Computed values

1. gaseous NbS, name: niobium monosulfide: ωB97M-V//ωB97X-D3(BJ) Nb 5s share of the orbital emptied by vertical ionization 63 %, Nb 4d share of the orbital emptied by vertical ionization 28 %, S 3p share of the orbital emptied by vertical ionization 5 %, share of the orbital emptied by vertical ionization that lies outside the free atoms' occupied shells 4 %, root-mean-square radius of the orbital emptied by vertical ionization 1.9 Å
2. (001)-oriented SrTiO$_3$/LaAlO$_3$ perovskite superlattice, 3 and 1 cation planes in turn, stress-free, space group P4bm, pseudocubic axes a ≤ b: DFT (PBEsol) (remark: the same calculation in PBEsol on the r2SCAN+rVV10 structure missed its lab check) optical permittivity along a 5.82, optical permittivity along b 5.82, optical permittivity along c 5.56
3. amorphous SiO2 with one OH group to six Si (modelled as Si36O75H6), reaction Si-O + H2O → Si-OH + H-O of one molecule with one Si-O bond, at one 1.63 Å bond picked for a low transition state, with the attacked Si bonded to 4 O, and the leaving O to 2 Si at an angle of 138° to the bond, at the transition state: r2SCAN+rVV10 (remark: the glass is a bond-switching model) imaginary wavenumber with the rest of the glass held still 662 cm-1, distance from the attacked Si to the leaving O 2.01 Å, distance from the attacked Si to the molecule's O 1.76 Å, distance from the molecule's O to the transferred H 1.12 Å, distance from the leaving O to the transferred H 1.31 Å
4. a Si vacancy with added 4 H near the interface of SiO2 on the polar faces of 4H-SiC, 3.2 Å into the 4H-SiC from interface 1, the Si face, (0001), of 4H-SiC against SiO2: HSE06 hybrid DFT (remark: one site in one model; the defect moves or rebonds away from this site; not checked against measurements) binding energy (positive if bound) relative to 4 separate atoms of interstitial H 7.0 Å into the 4H-SiC (Fermi level at the VBM of 4H-SiC) 6.09 eV, binding energy (positive if bound) relative to 4 separate atoms of interstitial H 7.0 Å into the 4H-SiC (Fermi level at mid-gap of 4H-SiC) 15.08 eV
5. Cl-terminated Si(001)-(2×1), reaction P(SiH3)3(g) + Cl* → P(SiH3)2* + SiH3Cl(g) (exchange with a surface group; the two bonds swap partners) at a surface Ge atom next to Ge, 2.36 nm² cell: transition-state theory on ωB97M-V//r2SCAN+rVV10 with a CCSD(T) cluster correction (remark: not checked against measurements) log10 of the rate of crossing the barrier in s⁻¹ (from the gas at 1 Torr, per free site, 400 °C) -5.9, log10 of the rate of crossing the barrier in s⁻¹ (from the gas at 1 Torr, per free site, 600 °C) -4.8, log10 of the rate of crossing the barrier in s⁻¹ (from the gas at 1 Torr, per free site, 800 °C) -4.1, log10 of the rate of crossing the barrier in s⁻¹ (from the gas at 1 Torr, per free site, 1000 °C) -3.6, log10 of the rate constant of crossing the barrier in s⁻¹ (from the adsorbed state, 400 °C) 2.8, log10 of the rate constant of crossing the barrier in s⁻¹ (from the adsorbed state, 600 °C) 4.3
6. amorphous Si$_{36}$F$_8$O$_{68}$ representing fluorosilicate glass (SiOF) with 7 at.% F, reaction Si-O + HF → Si-F + H-O of one molecule with one Si-O bond, at one 1.62 Å bond picked for a low transition state, with the attacked Si bonded to 1 F and 3 O, and the leaving O to 2 Si at an angle of 122° to the bond: PBE0-D3(BJ) on r2SCAN+rVV10 geometries (remark: the glass is a bond-switching model; the attacked bond doesn't fully break) theoretical gap of the cell at Γ (at the transition state) 8.40 eV, theoretical gap of the cell at Γ (in the product) 8.39 eV
7. silicon (100) surface in the 2×1 reconstruction with one chlorine atom bonded to each dimer atom, C atom (bonded to 3 H and C) of intact adsorbed BuNH2, coverage 0.85 per nm²: PBEsol ΔSCF on r2SCAN+rVV10 geometries (remark: not checked against measurements) core-level C 1s binding-energy shift (relative to C bonded to 3 H and C in gaseous BuNH2) -0.20 eV
8. Rh-Al compound RhAl (space group Pm-3m), random vacancies on the Al sublattice, 11.8 per 100 lattice sites, or 24% of the Al sites, atoms at rest, averaged over directions: LDA + Kubo-Greenwood on PBEsol geometries (remark: not checked against measurements) residual resistivity 34.0 μΩ cm, residual resistivity per defect concentration 2.9 μΩ cm per % of sites
9. bare Ru(0001), reaction CCTBA → Co2(CO)5(C6H10)* + CO* (CCTBA = dicobalt hexacarbonyl tert-butylacetylene), 1.01 nm² cell: optB88-vdW//r2SCAN+rVV10 (remark: not checked against measurements; other bonds change too) reaction energy (from the separated reactants to the adsorbed products, with the surface annealed) -6.32 eV
10. wurtzite Al$_{0.75}$Sc$_{0.25}$N with 8.33% La on the cation sublattice, stress-free, one quasi-random Al32Sc12La4N48 cell, uniform polarization reversal through the layered hexagonal structure: r2SCAN+rVV10 volume per cation site (at the transition state) 23.07 Å³, c/a ratio (at the transition state) 1.258, theoretical band gap (at the transition state) 1.93 eV
11. Ni-Al compound NiAl (space group Pm-3m), random distribution of interstitial oxygen, 2.8 per 100 lattice sites: r2SCAN on PBEsol geometries (remark: not fully relaxed) density of states at the Fermi level 0.38 states/(eV atom)
12. Rh (space group Fm-3m), phosphorus on a lattice site: r2SCAN meta-GGA (remark: not checked against measurements) formation energy relative to that of P's most stable site 0.00 eV
13. In-Ga-Zn oxide (amorphous, 2:2:1 metal atomic ratio), In atom (bonded to 6 O; to 5 O without the defect; 3.18 Å from the defect) at interstitial H (charge -1; as a hydroxyl; nearest metals Ga at 2.5 Å, In at 2.7 Å, Ga at 3.2 Å, In at 3.2 Å and Ga at 3.5 Å): HSE06 on r2SCAN geometries (remark: such values missed their lab check, which had only other elements; a learned potential made the glass; it may ionize in a larger cell; metals trap two of the electrons, and in HSE06 such forms are almost never as stable as charge +1; includes a lasting rearrangement of the glass) quadrupole coupling C_Q of ¹¹⁵In 197 MHz
14. gas-phase dissociative ionization e⁻ + AlMePh → AlMe⁺ + Ph + 2 e⁻: B2GP-PLYP-D3(BJ)//ωB97X-D3(BJ) (remark: not checked against measurements) thermochemical threshold energy at 0 K 10.09 eV
15. amorphous Si3N4 with 4.3 NH2 and 4.3 NH per nm², reaction [C11H19O2]* + HfCp(NMe2)3 → NMe2* + [C11H19O2]Hf(C5H5)(NMe2)2 (HfCp(NMe2)3 = (cyclopentadienyl)tris(dimethylamido)hafnium) at a full inhibitor layer of 2,2,6,6-tetramethyl-3,5-heptanedione (enol) (bound by Hthd + NH2* → C11H19O2* + NH3; 1.7 per nm²), less one molecule per cell,, 1.16 nm² cell, gas at 10 Pa: transition-state theory on optB88-vdW//r2SCAN+rVV10 (remark: not checked against measurements; from a constrained structure, not a true saddle; its edge-sharing tetrahedra may be unusually reactive; one patch of a glass that a learned potential made; the reference layer relaxed to a lower form; the slab has a lower form; with estimated vibrations) log10 of the rate constant of the reaction from the adsorbed state in s⁻¹ (250 °C) -40.4
16. Ru(acac)2(CO)2 adsorbed on Ru/Si-terminated CsCl-type RuSi(110), acac: acetylacetonate: rev-vdW-DF2 (remark: this method missed its lab check on binding energies) harmonic free energy of adsorption at 10 Pa (200 °C) 0.66 eV, harmonic free energy of adsorption at 10 Pa (300 °C) 1.00 eV, harmonic free energy of adsorption at 10 Pa (400 °C) 1.34 eV
17. In-Ga-Zn oxide (amorphous, 2:1:1 metal atomic ratio), In atom (neighbours O at 2.10, 2.13, 2.15, 2.22 and 2.23 Å; nearest metal Ga at 2.99 Å; 4.42 Å from the defect) at an O vacancy (charge +1; the missing O was bonded to 3 In; nearest metals In at 1.8 Å, In at 2.1 Å, In at 2.3 Å, In at 3.1 Å and Ga at 3.3 Å): HSE06 on r2SCAN geometries (remark: a learned potential made the glass; it may ionize in a larger cell; this form is never the stable one in HSE06) net s spin on the atom (in its PAW sphere) 0.012 electrons, net p spin on the atom (in its PAW sphere) 0.007 electrons, net d spin on the atom (in its PAW sphere) 0.001 electrons
18. gas-phase reaction HfF2Cl2 → HfF2Cl + Cl: r2SCAN-D4//PBE0-D3(BJ) (remark: not checked against measurements) bond dissociation enthalpy at 298 K 509.0 kJ/mol
19. As-doped Si$_3$Ge (P-4m2, 2.08% of Si sites substituted, 7.5×10²⁰ cm⁻³), ordered alloy, periodic array of neutral dopants, site beside 2 Si and 2 Ge, at the undoped r2SCAN lattice, site symmetry mm2, no spin-orbit coupling: r2SCAN meta-GGA (remark: not checked against measurements; another form is close in energy, and other methods may prefer it) energy of the conduction valley at 0.33 of the way from Γ to Z relative to the band edge (undoped host) 0.189 eV, change on doping in the energy of the conduction valley at 0.33 of the way from Γ to Z relative to the band edge -0.024 eV
20. F-43m SiGe host with antimony incorporated at 3.7% of the silicon lattice positions (8.7×10²⁰ cm⁻³), ordered alloy, periodic array of neutral dopants, at the undoped r2SCAN lattice, no spin-orbit coupling: HSE06 on r2SCAN geometries (remark: not checked against measurements) energy of the conduction valley at L relative to the band edge (undoped host) 0.430 eV, change on doping in the energy of the conduction valley at L relative to the band edge 0.017 eV
21. LiPdH (space group P4/mmm), r2SCAN structure: LAK product ρλ of resistivity and mean free path (constant mean free path, along a) 14.7 ×10⁻¹⁶ Ω m², product ρλ of resistivity and mean free path (constant mean free path, along c) 14.2 ×10⁻¹⁶ Ω m², product ρλ of resistivity and mean free path (constant mean free path, from the conductivity's mean over directions) 14.5 ×10⁻¹⁶ Ω m²
22. Heusler Pd$_2$ScAl (space group Fm-3m), (111) top surface, current in that plane and perpendicular to [10-1], single crystal with fully diffuse surfaces: r2SCAN + a Boltzmann size-effect model (remark: not checked against measurements; its bulk resistivity comes from a calculation that missed its lab check; the lattice has imaginary phonons at 295 K in one or more functionals) square-wire resistivity at 295 K (5 nm wide) 43.3 μΩ cm, square-wire resistivity at 295 K (10 nm wide) 31.8 μΩ cm, square-wire resistivity at 295 K (20 nm wide) 26.1 μΩ cm
23. 4H-SiC (space group P6$_3$mc), substitutional magnesium on the carbon site, 4H polytype, quasi-cubic (k) C site, neutral, Mg relaxed off the site, like an interstitial beside a vacancy, 1e20 defects/cm³, 300 K, relaxation-time approximation: HSE06 (partly with r2SCAN force constants) + T-matrix and Boltzmann transport (remark: the same calculation in r2SCAN missed its lab check; from a small supercell, whose images affect the defect strongly) phonon frequency (below which 50% of the heat is carried) 2.4 THz, phonon mean free path (below which 50% of the heat is carried) 2900 nm
24. one additional H atom incorporated in an amorphous W$_2$N matrix, in one cell, at the most stable site, with nearby atoms W 1.85, W 1.88, W 1.94 Å away, without zero-point energy: r2SCAN meta-GGA (remark: not checked against measurements; the glass itself settled at a site, which makes this unsure; a learned potential made the glass) solution energy at the most stable site (per atom, from H2 gas) -0.15 eV
25. gaseous IrOCl2⁺, singlet, cation of: dichlorooxoiridium: ωB97X-D3(BJ) zero-point energy 0.161 eV
26. slab model of the orthorhombic Pca21 HfO$_2$ (011) surface (free-standing, 8 cation layers), polar axis c, in-plane lattice relaxed, with areas as cut, with 1 × (OH⁻ added on the positive face and H⁺ added on the negative face) per 37 Å² cell: one-shot HSE06 on r2SCAN+rVV10 orbitals and geometries (remark: not checked against measurements; sensitive to the arrangement of H; the k-mesh can miss a band edge) electron affinity (from the bulk band edge, polarization's positive face) 1.87 eV, electron affinity (from the bulk band edge, polarization's negative face) 0.85 eV
27. slab model of the orthorhombic Pca21 ZrO$_2$ (100) surface (free-standing, 8 cation layers), polar axis c, with 2 × (O replaced by 2 F) on each face per 26 Å² cell: one-shot HSE06 on r2SCAN+rVV10 orbitals and geometries (remark: not checked against measurements) surface energy (mean of both faces, relative to the crystal and free HF and H2O at 0 K) -1.10 J/m2, energy relative to the bulk monoclinic (P21/c) phase and free HF and H2O at 0 K -158.8 meV per cation, energy of the crystal that it was cut from relative to the bulk monoclinic (P21/c) phase 62.4 meV per cation, energy change from the bare film (per O replaced by 2 F, taking up HF and giving off H2O, negative if favorable) -1.992 eV, change in ionisation energy from the bare film (from the bulk band edge, mean of both faces) 1.59 eV
28. a-InGaZnO$_4$ (cooling rate 3 K/ps), O atom (bonded to 1 In, 2 Ga and 1 Zn; 3.26 Å from the defect) at an O vacancy (charge 0; the missing O was bonded to 3 In; nearest metals In at 1.9 Å, In at 2.0 Å, In at 2.1 Å, Zn at 2.9 Å and Ga at 3.4 Å): r2SCAN meta-GGA (remark: not checked against measurements; a learned potential made the glass; with the core hole its sign may differ) initial-state O 1s binding-energy shift (relative to its element's mean in the defect-free film) 0.25 eV, initial-state O 1s binding-energy shift (relative to the same atom without the defect) 0.14 eV
29. In-Ga-Zn oxide (amorphous, 3:2:1 metal atomic ratio), Ga atom (neighbours O at 1.81, 1.88, 1.88 and 1.88 Å; nearest metal Ga at 2.92 Å), defect-free, quenched sample 2: r2SCAN meta-GGA (remark: not checked against measurements; a learned potential made the glass) initial-state Ga 1s binding-energy shift (relative to its element's mean in the defect-free film) -0.03 eV
30. In-Ga-Zn oxide (amorphous, 10:1:1 metal atomic ratio), In atom (bonded to 5 O; 3.42 Å from the defect) at an O vacancy (charge +2; the missing O was bonded to 3 In; nearest metals In at 1.7 Å, In at 2.3 Å, In at 2.4 Å, In at 3.1 Å and In at 3.3 Å): r2SCAN meta-GGA (remark: not checked against measurements; a learned potential made the glass; includes a lasting rearrangement of the glass; without the cell's charged background, about 0.2 eV higher per unit of positive charge; with the core hole its sign may differ) initial-state In 1s binding-energy shift (relative to its element's mean in the defect-free film) 0.13 eV, initial-state In 1s binding-energy shift (relative to the same atom without the defect) -0.09 eV
31. α-cristobalite SiO$_2$ (101) with silanol number α$_{OH}$ = 4.9 nm⁻² (single silanols), surface O atom (bonded to Si, and to Hf of the adsorbate; 0.3 Å below the adsorbate-free surface's top heavy atom) beside the adsorbed product of the step O-H* + HfCl4 → O-HfCl3* + HCl, coverage 0.61 per nm²: r2SCAN on r2SCAN+rVV10 geometries (remark: the product may have lower forms) Bader charge of O (ground state) -1.42 e, Bader charge of O (with the core hole, counting its charge) -0.82 e
32. α-Al$_2$O$_3$, defect pair of substitutional fluorine on the oxygen site and hydrogen in an interstitial position, in its lowest form at each charge: DD-r2SCAN (remark: not checked against measurements) relaxation volume (charge 0) 5.3 Å³, slope of the formation energy with tensile biaxial strain in the (001) plane (charge 0) -181 meV/%, slope of the formation energy with tensile strain under uniaxial stress along [100] (charge 0, minimum over orientations) -109 meV/%, slope of the formation energy with tensile strain under uniaxial stress along [100] (charge 0, maximum over orientations) -21 meV/%